CaGa₂O₄ in #33, O self-interstitial (Oᵢ)
functional: r2SCAN with HSE06 band edges
unpaired electron count at charge +2: 2
unpaired electron count at charge +1: 1
unpaired electron count at charge 0: 0.00
unpaired electron count at charge -1: 1
unpaired electron count at charge -2: 0.00

BaRh₂Ge₄S₆ in #61, P at the S position (P_S), Wyckoff position 8c at (0.13, 0.22, 0.88), growth conditions giving the defect its lowest formation energy
functional: r2SCAN with HSE06 band edges
midgap formation energy: 0.75 eV